DFT results

1. reaction [CH3][N]1[SiH]2[N]([CH3])[C]12[CH3]* → cyclo[C(CH3)(NCH3)N(CH3)SiH]* on Co(0001): harmonic transition-state theory on rev-vdW-DF2 (remark: this method missed its lab check on barriers; the path may rise further; it probably has a faster way to split; only an estimate, as no saddle converged; further bonds break past the saddle) log10 of the rate constant of the forward reaction in s⁻¹ at 200 °C -1.8, log10 of the rate constant of the forward reaction in s⁻¹ at 300 °C 0.1, log10 of the rate constant of the forward reaction in s⁻¹ at 400 °C 1.4, log10(k_rev/s⁻¹) at 300 °C 10.2, base-10 logarithm of the reactive sticking coefficient at 300 °C 0.0
2. reaction Rh(C2H4)2(acac)* + O* → Rh(CH3C(O)CHC(CH2)O)(C2H4)2* + OH* on Rh(100), acac: acetylacetonate: harmonic transition-state theory on RPBE//rev-vdW-DF2 log10 of the forward rate constant in site⁻¹ s⁻¹ at 200 °C and unit coverages 2.4, log10 of the forward rate constant in site⁻¹ s⁻¹ at 300 °C and unit coverages 4.2, log10 of the forward rate constant in site⁻¹ s⁻¹ at 400 °C and unit coverages 5.4, log10 of the site-normalized backward rate constant in s⁻¹ at unit coverages, 300 °C -1.5
3. CHC(O)O + O → CC(O)O + OH reaction with all species adsorbed on Ir(100): harmonic transition-state theory on RPBE//rev-vdW-DF2 log10 of the forward rate constant in site⁻¹ s⁻¹ at 200 °C and unit coverages 5.5, log10 of the forward rate constant in site⁻¹ s⁻¹ at 300 °C and unit coverages 6.8, log10 of the forward rate constant in site⁻¹ s⁻¹ at 400 °C and unit coverages 7.7, log10 of the site-normalized backward rate constant in s⁻¹ at unit coverages, 300 °C 6.8
4. reaction HfCp2Cl* → HfCp2* + Cl* on Hf/N-terminated HfN(100): harmonic transition-state theory on rev-vdW-DF2 (remark: this method missed its lab check on barriers) log10 of the rate constant of the forward reaction in s⁻¹ at 200 °C 6.6, log10 of the rate constant of the forward reaction in s⁻¹ at 300 °C 7.6, log10 of the rate constant of the forward reaction in s⁻¹ at 400 °C 8.4, log10 of the site-normalized backward rate constant in s⁻¹ at unit coverages, 300 °C 8.9
5. the reaction MoF5* + H* → MoF4* + HF* on Mo(110) precovered with 10.7 H per nm², 1.12 nm² cell: harmonic transition-state theory on RPBE//rev-vdW-DF2 (remark: an adsorbed state may be short-lived; only an estimate, as no saddle converged; may be too fast, as any rise to the separated fragments isn't counted) log10 of the forward rate constant in site⁻¹ s⁻¹ at 200 °C and unit coverages -3.1, log10 of the forward rate constant in site⁻¹ s⁻¹ at 300 °C and unit coverages -0.1, log10 of the forward rate constant in site⁻¹ s⁻¹ at 400 °C and unit coverages 2.1
6. reaction Ni(iPr-amd)* → Ni* + iPr-amd* on Ni/Si-terminated NiSi(010) (axes b < a < c), iPr-amd: N,N'-diisopropylacetamidinate: harmonic transition-state theory on r²SCAN+rVV10//rev-vdW-DF2 (remark: the same calculation in rev-vdW-DF2 missed its lab check on barriers) log10 of the rate constant of the forward reaction in s⁻¹ at 200 °C 1.3, log10 of the rate constant of the forward reaction in s⁻¹ at 300 °C 3.3, log10 of the rate constant of the forward reaction in s⁻¹ at 400 °C 4.7, log10 of the site-normalized backward rate constant in s⁻¹ at unit coverages, 300 °C 2.3
7. CoCl2(ad) → CoCl(ad) + Cl(ad) on Co/Si-terminated CoSi(100) precovered with CH3 at 6.8 × 10¹⁴ cm⁻², 1.17 nm² surface supercell: harmonic transition-state theory on optB88-vdW//rev-vdW-DF2 (remark: the same calculation in rev-vdW-DF2 missed its lab check on clean surfaces' barriers; the layer rearranges into a higher form than its reference, and a lower one may exist; the barrier may be too high, as the path starts above the reactants' lowest state) log10 of the rate constant of the forward reaction in s⁻¹ at 200 °C 5.8, log10 of the rate constant of the forward reaction in s⁻¹ at 300 °C 7.2, log10 of the rate constant of the forward reaction in s⁻¹ at 400 °C 8.1, log10 of the site-normalized backward rate constant in s⁻¹ at unit coverages, 300 °C 5.9
8. reaction Mo(N(CH3)2)4* + H* → Mo(N(CH3)2)3* + HN(CH3)2* on Si-terminated tetragonal MoSi2(112): harmonic transition-state theory on RPBE//rev-vdW-DF2 (remark: the surface itself rearranges; the barrier may be far too high, as the path may not begin at the reactant's lowest pose; only an estimate, as no saddle converged; further bonds break past the saddle) log10 of the forward rate constant in site⁻¹ s⁻¹ at 300 °C and unit coverages -0.7, log10 of the forward rate constant in site⁻¹ s⁻¹ at 400 °C and unit coverages 1.5, log10 of the site-normalized backward rate constant in s⁻¹ at unit coverages, 300 °C -20.7
9. the reaction H2* → 2 H* on Ru(0001) precovered with 3.1 Me-amd per nm², 1.59 nm² cell, Me-amd: N,N'-dimethylacetamidinate: harmonic transition-state theory on r²SCAN+rVV10//rev-vdW-DF2 (remark: the same calculation in rev-vdW-DF2 missed its lab check on clean surfaces' barriers; an adsorbed state may be short-lived; no saddle was found on the path) log10 of the rate constant of the forward reaction in s⁻¹ at 200 °C 13.0, log10 of the rate constant of the forward reaction in s⁻¹ at 300 °C 13.1, log10 of the rate constant of the forward reaction in s⁻¹ at 400 °C 13.1
10. reaction NiCp(NO)* → Ni(Cp)* + NO* on Ni-terminated δ-Ni2Si(100) (axes b < a < c) precovered with 4.8 I per nm², 1.05 nm² surface supercell: harmonic transition-state theory on optB88-vdW//rev-vdW-DF2 (remark: the same calculation in rev-vdW-DF2 missed its lab check on clean surfaces' barriers; no saddle was found on the path; may be too fast, as any rise to the separated fragments isn't counted) log10 of the rate constant of the forward reaction in s⁻¹ at 200 °C 10.9, log10 of the rate constant of the forward reaction in s⁻¹ at 300 °C 11.5, log10 of the rate constant of the forward reaction in s⁻¹ at 400 °C 11.9, base-10 logarithm of the reaction probability per incident gas molecule at 300 °C, if not blocked by the layer 0.0
11. the reaction cyclo[CCHCHCHCHCH]* → cyclo[CCCHCHCHCH]* + H* on Ru/Si-terminated CsCl-type RuSi(110) precovered with 12.3 Si per nm², 0.97 nm² cell: harmonic transition-state theory on rev-vdW-DF2 (remark: this method missed its lab check on clean surfaces' barriers; the surface itself rearranges; the barrier may be too high, as the path starts above the reactants' lowest state) log10 of the rate constant of the forward reaction in s⁻¹ at 200 °C 3.9, log10 of the rate constant of the forward reaction in s⁻¹ at 300 °C 5.4, log10 of the rate constant of the forward reaction in s⁻¹ at 400 °C 6.5
12. CN* -> C* + N* on Al-terminated Ni2Al3(10-11): harmonic transition-state theory on r²SCAN+rVV10//rev-vdW-DF2 (remark: the same calculation in rev-vdW-DF2 missed its lab check on barriers) log10 of the rate constant of the forward reaction in s⁻¹ at 200 °C -5.2, log10 of the rate constant of the forward reaction in s⁻¹ at 300 °C -2.0, log10 of the rate constant of the forward reaction in s⁻¹ at 400 °C 0.2, log10 of the site-normalized backward rate constant in s⁻¹ at unit coverages, 300 °C -22.0
13. *CH3C(CH2)CH3 → *CH3C(CH)CH3 + *H over Ni(111): harmonic transition-state theory on RPBE//rev-vdW-DF2 (remark: the reactant is unbound in this method, so this means little) log10 of the rate constant of the forward reaction in s⁻¹ at 200 °C 7.5, log10 of the rate constant of the forward reaction in s⁻¹ at 300 °C 8.5, log10 of the rate constant of the forward reaction in s⁻¹ at 400 °C 9.3
14. reaction Pt(CH3)(cod)* → Pt(cod)* + CH3* on Pt(111), cod: 1,5-cyclooctadiene: harmonic transition-state theory on RPBE//rev-vdW-DF2 log10 of the rate constant of the forward reaction in s⁻¹ at 200 °C 10.1, log10 of the rate constant of the forward reaction in s⁻¹ at 300 °C 10.7, log10 of the rate constant of the forward reaction in s⁻¹ at 400 °C 11.1, log10 of the site-normalized backward rate constant in s⁻¹ at unit coverages, 300 °C -2.2
15. elementary step Si3H8* ⟶ SiH3SiH2* + SiH3* on NbSi2(10-12) (Si termination) precovered with 7.8 CH3/nm², 1.53 nm² surface supercell: harmonic transition-state theory on r²SCAN+rVV10//rev-vdW-DF2 (remark: the same calculation in rev-vdW-DF2 missed its lab check on clean surfaces' barriers; the surface itself rearranges; it may split as it lands; the saddle has no imaginary mode on a rigid slab; the layer rearranges into a higher form than its reference, and a lower one may exist; may include a further rebuilding of the surface; further bonds break past the saddle) log10 of the rate constant of the forward reaction in s⁻¹ at 200 °C -2.0, log10 of the rate constant of the forward reaction in s⁻¹ at 300 °C 0.1, log10 of the rate constant of the forward reaction in s⁻¹ at 400 °C 1.5
16. reaction (MeCp)* → cyclo[C(CH3)CHCCHCH]* + H* on Al-terminated D023-ZrAl3(110): harmonic transition-state theory on RPBE//rev-vdW-DF2 log10 of the rate constant of the forward reaction in s⁻¹ at 200 °C 0.0, log10 of the rate constant of the forward reaction in s⁻¹ at 300 °C 2.2, log10 of the rate constant of the forward reaction in s⁻¹ at 400 °C 3.8, log10 of the site-normalized backward rate constant in s⁻¹ at unit coverages, 300 °C 3.7
17. the reaction CH4* → CH3* + H* on Al/Cu-terminated η2-CuAl(001) (axes b < c < a): harmonic transition-state theory on optB88-vdW//rev-vdW-DF2 (remark: the same calculation in rev-vdW-DF2 missed its lab check on barriers) log10 of the rate constant of the forward reaction in s⁻¹ at 200 °C -3.8, log10 of the rate constant of the forward reaction in s⁻¹ at 300 °C -1.3, log10 of the rate constant of the forward reaction in s⁻¹ at 400 °C 0.4, log10 of the site-normalized backward rate constant in s⁻¹ at unit coverages, 300 °C -1.4, base-10 logarithm of the reactive sticking coefficient at 300 °C -12.2
18. F transfer from adsorbed SiF4 to the Si/Ti-terminated C54-TiSi2(131) surface (unit cell with a < b < c) to give SiF3* and F*: harmonic transition-state theory on r²SCAN+rVV10//rev-vdW-DF2 (remark: the same calculation in rev-vdW-DF2 missed its lab check on barriers; DFT didn't follow the whole path) log10 of the rate constant of the forward reaction in s⁻¹ at 200 °C 10.2, log10 of the rate constant of the forward reaction in s⁻¹ at 300 °C 10.6, log10 of the rate constant of the forward reaction in s⁻¹ at 400 °C 10.8, log10 of the site-normalized backward rate constant in s⁻¹ at unit coverages, 300 °C -1.6, base-10 logarithm of the reactive sticking coefficient at 300 °C -0.1
19. the reaction MoBr4* + Si* → MoBr3* + SiBr* on Si-terminated Mo3Si(110) precovered with 17.7 Si per nm², 1.35 nm² cell: harmonic transition-state theory on rev-vdW-DF2 (remark: this method missed its lab check on clean surfaces' barriers; the surface itself rearranges; the barrier may be too high, as the path starts above the reactants' lowest state; the search may have missed a lower arrangement of the layer; a lower path, on which other bonds change too, may exist; the barrier may be too low, as DFT didn't follow the whole path; DFT didn't follow the whole path) log10 of the forward rate constant in site⁻¹ s⁻¹ at 200 °C and unit coverages 1.4, log10 of the forward rate constant in site⁻¹ s⁻¹ at 300 °C and unit coverages 3.4, log10 of the forward rate constant in site⁻¹ s⁻¹ at 400 °C and unit coverages 4.8
20. reaction Ti(NH3)CpCl2* → Ti(NH3)CpCl* + Cl* on N/Ti-terminated TiN(100): harmonic transition-state theory on r²SCAN+rVV10//rev-vdW-DF2 (remark: the same calculation in rev-vdW-DF2 missed its lab check on barriers) log10 of the rate constant of the forward reaction in s⁻¹ at 200 °C 11.9, log10 of the rate constant of the forward reaction in s⁻¹ at 300 °C 12.0, log10 of the rate constant of the forward reaction in s⁻¹ at 400 °C 12.1
21. elementary step SiH3N(C(CH3)(NCH3))(CH3)* → SiH3* + Me-amd* on CoSi2(110) with mixed Co/Si termination, Me-amd: N,N'-dimethylacetamidinate: harmonic transition-state theory on r²SCAN+rVV10//rev-vdW-DF2 (remark: the same calculation in rev-vdW-DF2 missed its lab check on barriers; it probably has a faster way to split; DFT didn't follow the whole path) log10 of the rate constant of the forward reaction in s⁻¹ at 200 °C 11.6, log10 of the rate constant of the forward reaction in s⁻¹ at 300 °C 11.7, log10 of the rate constant of the forward reaction in s⁻¹ at 400 °C 11.8, log10 of the site-normalized backward rate constant in s⁻¹ at unit coverages, 300 °C -4.4, base-10 logarithm of the reactive sticking coefficient at 300 °C 0.0
22. dissociation of adsorbed Si3H8 into adsorbed SiH3SiHSiH3 and H on the Si/Ti-terminated Ti5Si3(0001) surface: harmonic transition-state theory on optB88-vdW//rev-vdW-DF2 (remark: the same calculation in rev-vdW-DF2 missed its lab check on barriers; the program warned about an electronic state; it probably has a faster way to split) log10 of the rate constant of the forward reaction in s⁻¹ at 200 °C 10.5, log10 of the rate constant of the forward reaction in s⁻¹ at 300 °C 11.0, log10 of the rate constant of the forward reaction in s⁻¹ at 400 °C 11.3, log10 of the site-normalized backward rate constant in s⁻¹ at unit coverages, 300 °C -2.0, base-10 logarithm of the reactive sticking coefficient at 300 °C 0.0
23. CH3CH(CH2)CH3* → CH3C(CH2)CH3* + H* on Al-terminated θ-CuAl2(001) with 8.2 N/nm² preadsorbed, 1.46 nm² surface supercell: harmonic transition-state theory on RPBE//rev-vdW-DF2 (remark: the surface itself rearranges; the layer rearranges into a higher form than its reference, and a lower one may exist; the layer has a lower arrangement that the search missed; the search may have missed a lower arrangement of the layer; may include a further rebuilding of the surface) log10 of the rate constant of the forward reaction in s⁻¹ at 200 °C 1.3, log10 of the rate constant of the forward reaction in s⁻¹ at 300 °C 3.4, log10 of the rate constant of the forward reaction in s⁻¹ at 400 °C 4.8
24. Hf(CH3)* → Hf* + CH3* on the Si-terminated HfSi(210) surface (b < c < a setting): harmonic transition-state theory on r²SCAN+rVV10//rev-vdW-DF2 (remark: the same calculation in rev-vdW-DF2 missed its lab check on barriers) log10 of the rate constant of the forward reaction in s⁻¹ at 200 °C -4.3, log10 of the rate constant of the forward reaction in s⁻¹ at 300 °C -1.3, log10 of the rate constant of the forward reaction in s⁻¹ at 400 °C 0.9, log10 of the site-normalized backward rate constant in s⁻¹ at unit coverages, 300 °C 9.9
25. reaction Mo(cyclo[CCHCHCHCH])(Cp)* → Mo(Cp)* + cyclo[CCHCHCHCH]* on Si-terminated Mo5Si3(110): harmonic transition-state theory on optB88-vdW//rev-vdW-DF2 (remark: the same calculation in rev-vdW-DF2 missed its lab check on barriers) log10 of the rate constant of the forward reaction in s⁻¹ at 200 °C 4.0, log10 of the rate constant of the forward reaction in s⁻¹ at 300 °C 5.6, log10 of the rate constant of the forward reaction in s⁻¹ at 400 °C 6.7, log10 of the site-normalized backward rate constant in s⁻¹ at unit coverages, 300 °C 5.1
26. breakdown of surface-bound CH2CCHCCH to adsorbed CH2CCHC and CH fragments on (010)-oriented ScSi (Sc/Si surface termination, unit cell edges c < a < b): harmonic transition-state theory on optB88-vdW//rev-vdW-DF2 (remark: the same calculation in rev-vdW-DF2 missed its lab check on barriers) log10 of the rate constant of the forward reaction in s⁻¹ at 200 °C 2.0, log10 of the rate constant of the forward reaction in s⁻¹ at 300 °C 3.9, log10 of the rate constant of the forward reaction in s⁻¹ at 400 °C 5.3, log10 of the site-normalized backward rate constant in s⁻¹ at unit coverages, 300 °C 6.1, base-10 logarithm of the reactive sticking coefficient at 300 °C 0.0
27. reaction Al(acac)I* → Al(acac)* + I* on Al-terminated NiAl(100), acac: acetylacetonate: harmonic transition-state theory on optB88-vdW//rev-vdW-DF2 (remark: the same calculation in rev-vdW-DF2 missed its lab check on barriers; close to its periodic image, so may depend on the cell's size) log10 of the rate constant of the forward reaction in s⁻¹ at 200 °C 7.4, log10 of the rate constant of the forward reaction in s⁻¹ at 300 °C 8.4, log10 of the rate constant of the forward reaction in s⁻¹ at 400 °C 9.1, log10 of the site-normalized backward rate constant in s⁻¹ at unit coverages, 300 °C 10.6
28. H elimination from adsorbed Si3H8 to adsorbed SiH3SiH2SiH2 on Si-terminated PtSi(011) (lattice axes b < a < c) carrying 6.3 Cl/nm², 1.58 nm² surface supercell: harmonic transition-state theory on optB88-vdW//rev-vdW-DF2 (remark: the same calculation in rev-vdW-DF2 missed its lab check on clean surfaces' barriers; the surface itself rearranges) log10 of the rate constant of the forward reaction in s⁻¹ at 200 °C 1.2, log10 of the rate constant of the forward reaction in s⁻¹ at 300 °C 2.8, log10 of the rate constant of the forward reaction in s⁻¹ at 400 °C 3.9, log10 of the site-normalized backward rate constant in s⁻¹ at unit coverages, 300 °C 8.1, base-10 logarithm of the reaction probability per incident gas molecule at 300 °C, if not blocked by the layer -9.5